Calculations on RhIrPt6 [C2/m] with r2SCAN yield a N(E_F) including spin-orbit coupling of 1.37 per eV per atom and a cohesive energy including spin-orbit coupling of 5.29 eV atom⁻¹. Calculations on Sr3Ag3Au8 [Immm] with r2SCAN yield a N(E_F) including spin-orbit coupling of 0.28 per eV per atom. With r2SCAN, we obtain for LaAuGa [C2/m] a N(E_F) including spin-orbit coupling of 0.55 per eV per atom. With r2SCAN, we obtain for ordered Hf3In0.5Al0.5 [P4/mmm] a N(E_F) including spin-orbit coupling of 0.76 per eV per atom. Calculations on MgRhPtGa [F-43m] with r2SCAN yield a N(E_F) including spin-orbit coupling of 0.46 per eV per atom. With r2SCAN, we obtain for Pt2Cu [Cmcm] a N(E_F) including spin-orbit coupling of 0.74 per eV per atom and a cohesive energy including spin-orbit coupling of 4.85 eV atom⁻¹. With r2SCAN, we obtain for Hf2NbB6 [P6/mmm] a N(E_F) including spin-orbit coupling of 0.21 per eV per atom and a cohesive energy including spin-orbit coupling of 7.13 eV atom⁻¹. Calculations on CaIrGe2 [Immm] with r2SCAN yield a N(E_F) including spin-orbit coupling of 0.52 per eV per atom. With r2SCAN, we obtain for BiPt2O6 [P-31m] a N(E_F) including spin-orbit coupling of 0.29 per eV per atom. With r2SCAN, we obtain for Fe6PdPt5 [Immm] a N(E_F) including spin-orbit coupling of 0.63 per eV per atom. Calculations on TlCd3O4 [Pmn2_1] with r2SCAN yield a N(E_F) including spin-orbit coupling of 0.23 per eV per atom. Calculations on ZnSn4Sb5 [R3m] with r2SCAN+rVV10 yield a N(E_F) including spin-orbit coupling of 0.27 per eV per atom. With r2SCAN, we obtain for CrPt6Ag [P4/mmm] a N(E_F) including spin-orbit coupling of 0.99 per eV per atom. With r2SCAN, we obtain for LaNiRhSnP [P4/nmm] a N(E_F) including spin-orbit coupling of 0.56 per eV per atom. With r2SCAN+rVV10, we obtain for TlPu3Br8 [R-3m] a N(E_F) including spin-orbit coupling of 0.64 per eV per atom. With r2SCAN+rVV10, we obtain for SnTaTe2 [P-6m2] a N(E_F) including spin-orbit coupling of 0.46 per eV per atom.